DFT results

In2Ga2SSe3 (P3m1), -2% isotropic strain within the (0001) plane / PET-MAD-S 1.6+D3(BJ) (machine-learned potential) / lowest zone-centre optic mode frequency (negative when imaginary): 16.40 cm^-1
LiLaV2O7 (I-4m2), +3% uniaxial strain along [110] / PBEsol+U / V/N: 11.7 Å³/atom
CdZnCl4, isolated sheet, ε_biax = +1% in plane / HSE06 / E_vac − E_VBM: 8.88 eV
Ge2As2Te5 (P-3m1), +2.4% isotropic strain within the (0001) plane / LDA (remark: without LO-TO splitting) / maximum zone-center phonon frequency (no LO-TO splitting): 184 cm^-1
YInAl6O12 (P1) / r²SCAN / V/N: 10.8 Å³/atom
Cr3GaO (Pm-3m), keeping the Cr3GaN lattice / PBEsol / bulk modulus K: 251 GPa
PdSe2 (Pa-3), -1.5% biaxial strain in the (111) plane / PBEsol / electronic density of states near the Fermi level (within about 0.4 eV): 0.559 states/eV per atom
ZrSn3Te8 (R-3m) / PET-OMat-S (machine-learned potential) / V/N: 33.8 Å³/atom
Ta2AsP (Imm2), +0.5% uniaxial strain along [010] / PBE / d_max from Ta to its first coordination shell: 2.627 angstrom / mean transverse strain ε_trans: -0.182 %
BiFeO3 (R3c), +0.5% isotropic strain within the (0001) plane / PBEsol (remark: not the ground state) / net spin moment: 0.64 μ_B/atom; vs expt.: BiFeO3 (perovskite): saturation moment per atom 0.01 μB (in a saturating field, 5 K, weak ferromagnetism of canted antiferromagnet, epitaxial film, SQUID magnetometry)
skutterudite CoP3, +1.5% equibiaxial strain in (111), other strain components zero / PBEsol (remark: doubtful) / electronic density of states near the Fermi level (within about 0.4 eV): 0.062 states/eV per atom
CoCu (P3m1), -1% isotropic strain within the (0001) plane / PBE / lattice parameter a: 2.485 angstrom / c lattice constant: 16.96 angstrom / calculated density: 8.966 g cm⁻³ / avg. NN distance rNN: 2.471 angstrom / smallest first-neighbour distance of copper: 2.485 angstrom / d_max from Cu to its first coordination shell: 2.593 angstrom
TiSi (Cmmm), -1.6% isotropic strain within the (010) plane / PBEsol / computed band gap Eg: 0.00 eV; vs expt.: unstrained TiSi (Pnma): band gap 0 eV (metallic, no gap)
Cs2Pb2ClBr5 (Fmm2), -0.8% isotropic strain within the (010) plane / LDA / electron effective mass: 0.22 m_e
LiOsGe2O6 (Fm-3m) / PBE / V/N: 11.5 Å³/atom
15R-ZnS (R3m) / r²SCAN / static dielectric constant κ: 8.5; vs expt.: ZnS (sphalerite, F-43m): static permittivity 8.3 (mineral)